CrVBi2 (P-3m1) (-0.8% biaxial strain in the (0001) plane) was studied in PBEsol, where its strain perpendicular to the (0001) plane equals 0.910 %. GeSi₂ (P3̄m1) (+1.2% equibiaxial strain in (0001)) was studied in PBEsol, where its strain perpendicular to the (0001) plane equals -0.484 %.